First-principles data

* monoclinic FeTa2Te6 (space group C2/m): r2SCAN+rVV10 formation energy -0.30 eV/atom
* orthorhombic Ba2Ru2ZnSb4 (space group Cmcm): r²SCAN formation energy -0.57 eV/atom
* triclinic Mg3Au2Al5 (space group P-1): r²SCAN formation energy -0.30 eV/atom
* Bi2FeO5 (space group P21): r2SCAN+U+rVV10 formation energy -1.37 eV/atom
* triclinic HfSnWSe6 (space group P1): r2SCAN+rVV10 formation energy -0.82 eV/atom
* tetragonal Cu4MoO5 (space group P42nm): r²SCAN formation energy -1.10 eV/atom
* monoclinic Pb3ZrO5 (space group P21/c): r2SCAN+rVV10 formation energy -2.08 eV/atom
* orthorhombic Ir2Si3 (space group Pbcn): r²SCAN formation energy -0.44 eV/atom